Computed values

δ-NW / CHGNet 0.3.0 (machine-learned potential) (remark: without LO-TO splitting) / highest-frequency Γ mode without LO–TO splitting: 293 cm-1
Se2Te2VZr, atomically thin sheet / DFT-HSE06 / maximum atom-resolved spin moment: 1.785 Bohr magnetons
hexagonal MoNbSe2Te2 in P-6m2, pressurized to 4.5 GPa / DFT-PBE / calculated band gap E_g: 0.00 eV
rhombohedral CdMnO6Ti2 in R3, +1.5% equibiaxial strain in (0001) / LDA+U / maximum atom-resolved spin moment: 4.574 Bohr magnetons